Calculated properties

With v2-sregTM, we obtain for the (001) surface of RhNbO4 (P2/c) (12.8 Å film) an ionization potential of 5.9 eV. Calculations on the (11-20) surface of MgAgCl3 (R-3) (13.0 Å film) with r²SCAN yield an ionization potential of 7.2 eV. With LDA, we obtain for the (001) surface plane of monoclinic La1 Se2 (P21/c) (t_film = 8.4 Å) an ionization potential of 5.3 eV. With PBEsol, we obtain for the (11-20) surface plane of rhombohedral Ca1 F1 N1 Sr1 (R3m) (t_film = 7.2 Å) an ionization potential of 2.6 eV. Calculations on the (010) surface of MgPb2SnSe4 (C2/m) (8.3 Å film) with HSE06 yield an ionization potential of 5.0 eV. Calculations on the (100) surface plane of tetragonal Ag1 O4 P1 Zn1 (I-4) (t_film = 10.2 Å) with r²SCAN yield an ionization potential of 7.2 eV. With PBEsol+D3(BJ), we obtain for an isolated sheet of 3R-Lu2CCl2 (2 layers thick) an ionization potential of 5.7 eV. Calculations on an isolated sheet of monoclinic ordered HfS1.5Se0.5 (Pm) (4 layers thick) with LDA yield an ionization potential of 6.2 eV.